First-principles data

Pd₂Si₂U in I4/mmm by r²SCAN => ΔE_f -0.74 eV atom⁻¹
ordered Mg₁.₅Zn₀.₅Pt in Pnma by r²SCAN => ΔE_f -0.69 eV atom⁻¹
CuFe₄NiO₈ in C2/m by r2SCAN+U => ΔE_f -1.51 eV atom⁻¹
Au₉Pd₃Sr in C2/m by r²SCAN => ΔE_f -0.27 eV atom⁻¹